We ran DFT (r2SCAN) on a neutral Te-on-Mn antisite defect in tetragonal MnAg2GeTe4 (I-42m, no. 121) (32-atom simulation cell) and found that its DOS within ~0.4 eV of EF is 0.222 states/eV per atom, its DOS spin polarization near EF is -25.54 %, its total spin moment per cell is 14.37 μB and its max. atomic spin moment ms is 4.477 μB.
We ran r2SCAN-L on Sn at the P position (site 1 of 2) in trigonal In6P2As3Sb (P3m1, no. 156) (substitution level 1/6) (remark: doubtful: it includes the strain energy of another functional's geometry) and found that its ΔE_sub is 0.64 eV.
When Al2Se5 (C2/m) is calculated with HSE06+D3, the average spacing between adjacent layers is 6.488 Å.
We ran DFT (LDA) on a neutral Co vacancy defect in tetragonal Ga5Co (I4/mcm, no. 140) (Co-rich environment, 24 atoms per supercell) (remark: doubtful: it includes the strain energy of another functional's geometry) and found that its formation energy is 1.70 eV.
When monoclinic Ag3P11 (Cm, no. 8) is calculated with optB88-vdW, the calculated largest energy gap near the Fermi level is 0.838 eV and the calculated HOMO-LUMO gap is 0.838 eV.
We ran DFT (LDA) on the rhombohedral TlAgO2 (11-20) surface (R-3m, no. 166) (thickness t = 12.0 Å) (remark: doubtful: it includes the strain energy of another functional's geometry) and found that its surface energy σ is 0.71 J/m².
When a neutral Ni-on-Co antisite defect in rhombohedral NiCo3O8 (R-3m, no. 166) (24-atom simulation cell) is calculated with DFT (r2SCAN) (remark: doubtful: the cells may differ in a second way, such as a distortion that only some of them made, so their differences needn't come from the stated change), the DOS within ~0.4 eV of EF is 0.225 states/eV per atom, the DOS spin polarization near EF is -75.82 % and the max. atomic spin moment ms is 0.924 μB.
When the tetragonal Pd5Sc4Y (101) surface (P4/mmm, no. 123) (thickness t = 13.0 Å) is calculated with DFT (r2SCAN), the work function φ is 3.62 eV.
We ran DFT (PBEsol) on Si at the In position in tetragonal In2Ba4O (I41/amd, no. 141) (substitution level 1/8) and found that its ΔE_sub is 0.54 eV.
When trigonal Zn3Cu2Ni (P-3m1, no. 164) is calculated with DFT (r2SCAN), the lattice parameter a is 4.102 Å and the c-axis length is 10.00 Å.
When the trigonal Fe2Si (11-20) surface (P-3m1, no. 164) (thickness t = 5.8 Å) is calculated with DFT (r2SCAN), the net magnetic moment μ is 1.42 μB/atom.
We ran EAM (force field) on the hexagonal Cu2Mg (10-10) surface (P63/mmc, no. 194) (thickness t = 8.5 Å) and found that its surface energy σ is 0.95 J/m².